DFT results

InAlSb2 (No. 115) / DFT (r2SCAN) / lattice parameter a: 4.501 angstrom / unit cell dimension c: 6.362 angstrom
PdSi3P2 (No. 1), Ge_Si center (site 6 of 6), 1 out of 18 / DFT (r2SCAN) / lattice parameter a: 4.851 angstrom / b-axis lattice constant: 5.549 angstrom / unit cell dimension c: 8.112 angstrom / ⟨dNN⟩ (dopant site, 4-fold coordination): 2.362 angstrom / change in average atomic volume: 0.462 %